Computed values

compound, system, method, remark, result
replacement of H2O in [SiF4(H2O)2] by F⁻ to form [SiF5(H2O)]⁻ in aqueous solution, -, ωB97M-V/SMD//B3LYP-D4 with no outer waters, this method missed its lab check; the method's mean absolute error on like measurements is 8.1 log units, decadic logarithm of the complexation constant at 25 °C 21.8; standard Gibbs free energy of reaction at 25 °C -124.5 kJ mol⁻¹
aqueous equilibrium [Ag(CN)2]⁻ + CN⁻ ⇌ [Ag(CN)3]²⁻, "ligand, in any protonation state: cyanide", LC-ωPBE-D3(BJ)/SMD//B3LYP-D4 with no outer waters, the same calculation in ωB97M-V/SMD missed its lab check; the method's mean absolute error on like measurements is 8.8 log units, decadic logarithm of the complexation constant at 25 °C 2.3
reaction [Cr(H2O)6]³⁺ + C5H7O2⁻ ⇌ [Cr(C5H7O2)(H2O)4]²⁺ + 2 H2O in aqueous solution, "ligand, in any protonation state: acetylacetonate", r2SCAN-D4/SMD//B3LYP-D4 with 12 explicit outer waters, the same calculation in ωB97M-V/SMD missed its lab check; the method's mean absolute error on like measurements is 1.9 log units, decadic logarithm of the complexation constant at 25 °C 15.1
complex formation equilibrium [Ru(H2O)6]³⁺ + C2H6O2 ⇄ [Ru(C2H6O2)(H2O)4]³⁺ + 2 H2O in aqueous medium, "ligand, in any protonation state: ethylene glycol", LC-ωPBE-D3(BJ)/SMD//B3LYP-D4 with no outer waters, the same calculation in ωB97M-V/SMD missed its lab check; the method's mean absolute error on like measurements is 8.8 log units, decadic logarithm of the complexation constant at 25 °C 2.4
aqueous complexation reaction [Ga(H2O)6]3+ + C3H4N2 = [Ga(C3H4N2)(H2O)5]3+ + H2O, "ligand, in any protonation state: imidazole", PBE0-D3(BJ)/SMD//B3LYP-D4 with 12 explicit outer waters, the same calculation in ωB97M-V/SMD missed its lab check; the method's mean absolute error on like measurements is 2.2 log units, decadic logarithm of the complexation constant at 25 °C 4.7
aqueous complexation reaction [Ru(H2O)6]3+ + C3H4N2 = [Ru(C3H4N2)(H2O)5]3+ + H2O, "ligand, in any protonation state: imidazole", r2SCAN-D4/SMD//B3LYP-D4 with 12 explicit outer waters, the same calculation in ωB97M-V/SMD missed its lab check; the method's mean absolute error on like measurements is 1.9 log units, decadic logarithm of the complexation constant at 25 °C 7.8
solution-phase equilibrium NO3⁻ + [Mg(H2O)6]²⁺ ⇌ [Mg(NO3)(H2O)5]⁺ + H2O (solvent: water), "ligand, in any protonation state: nitrate", PBE0-D3(BJ)/SMD//B3LYP-D4 with no outer waters, the same calculation in ωB97M-V/SMD missed its lab check; the method's mean absolute error on like measurements is 8.8 log units, decadic logarithm of the complexation constant at 25 °C 0.5
reaction [Sn(H2O)5]²⁺ + C3H3N2⁻ ⇌ [Sn(C3H4N2)(OH)(H2O)]⁺ + 3 H2O in aqueous solution, "ligand, in any protonation state: imidazole", ωB97M-V/SMD//B3LYP-D4 with 12 explicit outer waters plus a DLPNO-CCSD(T) correction found without them, the same calculation in ωB97M-V/SMD missed its lab check; the method's mean absolute error on like measurements is 2.3 log units, decadic logarithm of the complexation constant at 25 °C 17.7
the aqueous equilibrium [ZnF3(H2O)2]⁻ + F⁻ ⇌ [ZnF4]²⁻ + 2 H2O, -, r2SCAN-D4/SMD//B3LYP-D4 with 12 explicit outer waters, the same calculation in ωB97M-V/SMD missed its lab check; the method's mean absolute error on like measurements is 1.9 log units, decadic logarithm of the complexation constant at 25 °C -4.4
ligand substitution in water (C2H6O7P2²⁻ + [Co(H2O)6]³⁺ ⇌ [Co(C2H6O7P2)(H2O)4]⁺ + 2 H2O), "ligand, in any protonation state: 1-hydroxyethane-1,1-diphosphonate", ωB97M-V/SMD//B3LYP-D4 with no outer waters, this method missed its lab check; the method's mean absolute error on like measurements is 8.1 log units, decadic logarithm of the complexation constant at 25 °C 27.2; standard Gibbs free energy of reaction at 25 °C -155.1 kJ mol⁻¹
binding of C4H4O5²⁻ to [Zn(H2O)6]²⁺ yielding [Zn(C4H4O5)(H2O)5] + H2O in aqueous solution, "ligand, in any protonation state: L-malate", ωB97M-V/SMD//B3LYP-D4 with 12 explicit outer waters, this method missed its lab check; the method's mean absolute error on like measurements is 1.8 log units, decadic logarithm of the complexation constant at 25 °C 7.1; standard Gibbs free energy of reaction at 25 °C -40.3 kJ mol⁻¹
C4H4NO2⁻ binding to [Cu(H2O)4]⁺ in water to give [Cu(C4H4NO2)(H2O)] with release of 3 H2O, "ligand, in any protonation state: succinimidate", ωB97M-V/SMD//B3LYP-D4 with no outer waters, this method missed its lab check; the method's mean absolute error on like measurements is 8.1 log units, decadic logarithm of the complexation constant at 25 °C 12.1; standard Gibbs free energy of reaction at 25 °C -69.0 kJ mol⁻¹